yttrium scandium silicide YSc2Si2 (I4/mmm, #139) by r2SCAN -> energy of formation -0.70 eV/atom
intermetallic TaIr5Zn2 (I4/mmm, #139) by PBEsol -> volume 14.1 Å³/atom
GaMgAsSe (Pmn2_1, #31) by PBEsol -> net moment 0.00 μB/atom
intermetallic Ni3CuAl4 (Im-3m, #229) by r2SCAN -> theoretical band gap 0.00 eV
CsPS4 (C222_1, #20) by r²SCAN+rVV10 -> net moment 0.00 μB/atom
Ag4Hg4V3O16As (Cmc2_1, #36) by the study of doping limits (r²SCAN, against HSE06's band edges) -> n-type doping limit below the conduction-band bottom 1.14 eV
KNdCuWO6 (P21) by HSE06 -> energy of formation -2.24 eV/atom
BiAlWO6 (P21/c) by r2SCAN -> density 7.90 g/cm³, energy above competing phases 61 meV/atom, cohesive energy 5.73 eV/atom
TcSi23O48 (C2, #5) by r2SCAN -> energy of formation -2.92 eV/atom
lithium niobium oxide LiNb3O8 (P2_1/c, #14) by r2SCAN -> shear modulus 61 GPa, Young's modulus 154 GPa
Al4Zn7Cu6Se8S8 (P1, #1) by r2SCAN -> volume 20.1 Å³/atom
K8Ba8Nb7AsS32 (Pm) by HSEsol -> density 3.35 g/cm³